Task: estimate the r2SCAN with semicore states result for an In atom (bonded to 6 O at 2.09 to 2.27 Å) in indium gallium oxide (amorphous, 2 In per 1 Ga) (quenched, defect-free, sample ID 5) (remark: such values missed their lab check, which had only other elements; a learned potential made the glass).
Answer: quadrupole coupling constant C_Q of ¹¹⁵In -95 MHz

Q: What does HSE06 on r2SCAN geometries give for an In atom (bonded to 5 O; 3.34 Å from the defect) at interstitial H (charge -1; as H on metal; nearest metals Zn at 1.6 Å, Zn at 1.7 Å, In at 2.9 Å, In at 3.3 Å and Zn at 3.6 Å) in indium zinc oxide (amorphous, 2 In per 1 Zn) (remark: such values missed their lab check, which had only other elements; a learned potential made the glass; usually not the lowest form at this charge; includes a lasting rearrangement of the glass)?
A: The quadrupole coupling constant C_Q of ¹¹⁵In is -301 MHz.

Task: estimate the r2SCAN with semicore states result for an In atom (bonded to 5 O at 2.06 to 2.18 Å) in amorphous In-Ga-Zn oxide (In:Ga:Zn = 2:3:1) (defect-free, quenched sample 7) (remark: such values missed their lab check, which had only other elements; a learned potential made the glass).
Answer: quadrupole coupling constant C_Q of ¹¹⁵In 117 MHz

Q: What does HSE06 on r2SCAN geometries give for an In atom (bonded to 5 O; 2.56 Å from the defect) at an O vacancy (charge 0; the missing O was bonded to 2 In, 1 Ga and 1 Zn; nearest metals Ga at 1.5 Å, In at 2.1 Å, In at 2.6 Å, Zn at 2.9 Å and Zn at 3.0 Å) in In-Ga-Zn oxide (amorphous, 3:2:1 metal atomic ratio) (remark: such values missed their lab check, which had only other elements; a learned potential made the glass; the sign means little, as η is near 1)?
A: The quadrupole coupling constant C_Q of ¹¹⁵In is -343 MHz.

Q: What does r2SCAN give for an In atom (bonded to 5 O; to 4 O without the defect; 2.99 Å from the defect) at interstitial H (charge -1; as a hydroxyl; nearest metals Ga at 2.4 Å, Ga at 2.4 Å, In at 3.0 Å, In at 3.0 Å and Zn at 3.3 Å) in In-Ga-Zn oxide (amorphous, 3:1:1 metal atomic ratio) (remark: such values missed their lab check, which had only other elements; a learned potential made the glass; metals trap two of the electrons, and in HSE06 such forms are almost never as stable as charge +1; includes a lasting rearrangement of the glass)?
A: The quadrupole coupling constant C_Q of ¹¹⁵In is -253 MHz and the asymmetry ηQ of the quadrupole coupling tensor is 0.82.

Task: estimate the r2SCAN with semicore states result for an In atom (bonded to 6 O at 2.07 to 2.44 Å) in In-Ga-Zn oxide (amorphous, 1:2:1 metal atomic ratio) (quenched, defect-free, sample ID 8) (remark: such values missed their lab check, which had only other elements; a learned potential made the glass; the sign means little, as η is near 1).
Answer: quadrupole coupling constant C_Q of ¹¹⁵In 143 MHz

Q: What does HSE06 on r2SCAN geometries give for an In atom (bonded to 6 O; 2.72 Å from the defect) at interstitial H (charge -1; as a hydroxyl; nearest metals In at 2.5 Å, In at 2.5 Å, In at 2.7 Å, Zn at 2.8 Å and In at 2.9 Å) in indium zinc oxide (amorphous, 1 In per 1 Zn) (remark: such values missed their lab check, which had only other elements; a learned potential made the glass; it may ionize in a larger cell; metals trap two of the electrons, and in HSE06 such forms are almost never as stable as charge +1)?
A: The quadrupole coupling constant C_Q of ¹¹⁵In is 206 MHz.

Task: estimate the r2SCAN result for an In atom (neighbours O at 2.13, 2.17, 2.20, 2.34 and 2.42 Å; H at 1.80 Å; nearest metal In at 3.23 Å; 1.8 Å from the defect) at an O vacancy holding two H (charge 0; as two H on metals; the missing O was bonded to 3 In; nearest metals In at 2.0 Å, In at 2.3 Å, In at 2.5 Å, Zn at 2.9 Å and In at 3.4 Å) in indium zinc oxide (amorphous, 5 In per 1 Zn) (remark: such values missed their lab check, which had only other elements; a learned potential made the glass).
Answer: quadrupole coupling constant C_Q of ¹¹⁵In 335 MHz and asymmetry ηQ of the quadrupole coupling tensor 0.48